DFT results

[PBEsol ΔSCF on r²SCAN+rVV10 geometries] (0001) face of AlN with three quarters of its outermost aluminum atoms bound to NH2 and the remainder to NH3, surface N atom (bonded to 2 H and Al, and to B of the adsorbate; donating 2 H bonds to N; 0.1 Å above the adsorbate-free surface's top heavy atom) beside intact adsorbed BF3, coverage 1.00 × 10¹⁴ cm⁻² (remark: its lab check passed, but had no case like this; the slab has an unscreened polarization field; the slab's own field lowers the top's lines by roughly 0.55 eV against the substrate's): N 1s core-electron binding energy (CEBE) from the adsorbate-free substrate's vacuum level on a scale anchored to one measured line = 402.52 eV, N 1s binding energy shift relative to the substrate peak = 1.67 eV
[HSE06 ΔSCF on r²SCAN+rVV10 geometries] hydroxylated m-HfO2(-111) slab with 2.3 singly coordinated and 2.3 bridge-bonded OH groups per nm² of surface, N atom (bonded to 2 C and Hf, and to Hf of the surface; one of 2 alike) of intact adsorbed Hf(NEtMe)4, coverage 0.76 × 10¹⁴ cm⁻² (remark: its lab check passed, but had no case like this): N 1s core-electron binding energy (CEBE) from the adsorbate-free substrate's vacuum level on a scale anchored to one measured line = 402.69 eV
[PBEsol ΔSCF on r²SCAN+rVV10 geometries] bare RuAl(110), N atom (bonded to 2 C and Hf) of intact adsorbed HfCp(NMe2)3, coverage 1.00 per nm² (remark: its lab check passed, but had no case like this; partly dissociated, with a bond stretched by over 18%; at best metastable, as a reacted form is lower; the hole is probably overscreened in this small cell; a charge-transfer final state, so the main line may lie higher): Fermi-referenced N 1s XPS binding energy calibrated to a single measured peak = 398.05 eV
[PBEsol ΔSCF on r²SCAN+rVV10 geometries] InP(110) (clean surface), N atom (in C6H18HfN3; bonded to 2 C and Hf; one of 2 alike) of the adsorbed product of the step Hf(NMe2)4 → Hf(NMe2)3* + NMe2*, coverage 0.68 × 10¹⁴ cm⁻² (remark: its lab check passed, but had no case like this; the product may have lower forms): N 1s core-electron binding energy (CEBE) from the adsorbate-free substrate's vacuum level on a scale anchored to one measured line = 403.38 eV
[PBEsol ΔSCF on r²SCAN+rVV10 geometries] clean (100) surface of silicon with p(2×2) ordering of buckled dimers, N atom (bonded to H and 2 C, and to Si of the surface) of intact adsorbed HNEt2, coverage 0.85 × 10¹⁴ cm⁻²: N 1s core-electron binding energy (CEBE) from the adsorbate-free substrate's vacuum level on a scale anchored to one measured line = 406.02 eV
[PBEsol ΔSCF on r²SCAN+rVV10 geometries] amorphous Si3N4 (NH2: 4.3 nm⁻², NH: 4.3 nm⁻²), N atom (in C6H18HfN3; bonded to 2 C and Hf, and to Si of the surface) of the adsorbed product of the step N-H* + Hf(NMe2)4 → N-Hf(NMe2)3* + HNMe2, coverage 0.86 × 10¹⁴ cm⁻² (remark: its lab check passed, but had no case like this; one small patch, and a learned potential made the glass; the surface is metastable, as it has a lower form; the product may have lower forms): N 1s core-electron binding energy (CEBE) from the adsorbate-free substrate's vacuum level on a scale anchored to one measured line = 402.72 eV, N 1s binding energy shift relative to the substrate peak = 1.56 eV
[r²SCAN ΔSCF on r²SCAN+rVV10 geometries] α-cristobalite SiO2(101) with 4.9 Q³ silanols/nm², N atom (in C6H21HfN3O4Ta; bonded to 2 C and Hf; one of 3 alike) of the adsorbed product of the step Ta-O-H* + Hf(NMe2)4 → Ta-O-Hf(NMe2)3* + HNMe2 (earlier: TaCl5 binds at O-H and loses Cl as HCl, then H2O replaces the grafted group's Cl with OH, releasing HCl (four times)), coverage 0.61 × 10¹⁴ cm⁻² (remark: its lab check passed, but had no case like this; the product may have lower forms): N 1s core-electron binding energy (CEBE) from the adsorbate-free substrate's vacuum level on a scale anchored to one measured line = 403.12 eV
[RPBE ΔSCF on r²SCAN+rVV10 geometries] Ir(111) with one fcc-bound O atom per four top-layer Ir atoms (2×2 periodicity), N atom (in C6H14NSi; bonded to 2 C and Si) of reacted SiH3(NiPr2) (split into C6H14NSi (on Ir and O), 2 × H (on Ir) and OH (with O from the slab, with no bond to the surface)), coverage 0.98 × 10¹⁴ cm⁻² (remark: its lab check passed, but had no case like this; other products may be lower): Fermi-referenced N 1s XPS binding energy calibrated to a single measured peak = 397.45 eV
[PBEsol ΔSCF on r²SCAN+rVV10 geometries] bare (110)-oriented tungsten surface, N atom (bonded to H and 2 C, and to W of the surface) of intact adsorbed pyrrole, coverage 0.88 × 10¹⁴ cm⁻² (remark: its lab check passed, but had no case like this): Fermi-referenced N 1s XPS binding energy calibrated to a single measured peak = 400.00 eV
[r²SCAN ΔSCF on r²SCAN+rVV10 geometries] bare (111)-oriented copper surface, N atom (in NO; bonded to O, and to 3 Cu of the surface) of reacted FNO (split into F (on Cu) and NO (on Cu)), coverage 1.14 × 10¹⁴ cm⁻² (remark: its lab check passed, but had no case like this; other products may be lower): Fermi-referenced N 1s XPS binding energy calibrated to a single measured peak = 399.33 eV
[RPBE ΔSCF on r²SCAN+rVV10 geometries] TiN(111) with a full NH adlayer extending the nitrogen sublattice, surface N atom (bonded to 3 Ti, and to Si of the adsorbate; 0.1 Å above the adsorbate-free surface's top heavy atom) beside the adsorbed product of the step N-H* + SiMe3(NMe2) → N-SiMe3* + HNMe2, coverage 1.08 × 10¹⁴ cm⁻² (remark: its lab check passed, but had no case like this; an idealized termination; the product may have lower forms): Fermi-referenced N 1s XPS binding energy calibrated to a single measured peak = 396.37 eV, N 1s binding energy shift relative to the substrate peak = -0.85 eV
[PBEsol ΔSCF on r²SCAN+rVV10 geometries] gaseous tetramethylethylenediamine (tmeda), N atom (bonded to 3 C; one of 2 alike), isolated molecule: N 1s binding energy (referenced to the vacuum level, calibrated to one measured line) = 404.72 eV, XPS chemical shift of N 1s vs. N bonded to 3 H in NH3(g) = -0.80 eV
[PBEsol ΔSCF on r²SCAN+rVV10 geometries] bare (110)-oriented molybdenum surface, N atom (bonded to 2 C and Si, and to Mo of the surface) of intact adsorbed SiMe3(NMe2), coverage 0.89 × 10¹⁴ cm⁻² (remark: its lab check passed, but had no case like this; at best metastable, as a reacted form is lower): Fermi-referenced N 1s XPS binding energy calibrated to a single measured peak = 399.74 eV
[r²SCAN ΔSCF on r²SCAN+rVV10 geometries] bare (111)-oriented rhodium surface, N atom (bonded to 2 C and Si, and to Rh of the surface) of intact adsorbed SiMe3(NMe2), coverage 1.01 × 10¹⁴ cm⁻² (remark: its lab check passed, but had no case like this): Fermi-referenced N 1s XPS binding energy calibrated to a single measured peak = 399.26 eV
[PBEsol ΔSCF on r²SCAN+rVV10 geometries] bare Ge(100), with buckled dimers (p(2×2)), N atom (in C9H24HfN3; bonded to 2 C and Hf, and to Ge of the surface; one of 2 alike) of the adsorbed product of the step Hf(NEtMe)4 → Hf(NEtMe)3* + NEtMe*, coverage 0.78 per nm² (remark: its lab check passed, but had no case like this; the product may have lower forms): N 1s core-electron binding energy (CEBE) from the adsorbate-free substrate's vacuum level on a scale anchored to one measured line = 403.71 eV
[PBEsol ΔSCF on r²SCAN+rVV10 geometries] InGaZnO4 (amorphous, bare surface), N atom (bonded to 2 C and Hf) of intact adsorbed HfCp(NMe2)3, coverage 0.86 × 10¹⁴ cm⁻² (remark: its lab check passed, but had no case like this; one small patch, and a learned potential made the glass): N 1s core-electron binding energy (CEBE) from the adsorbate-free substrate's vacuum level on a scale anchored to one measured line = 403.41 eV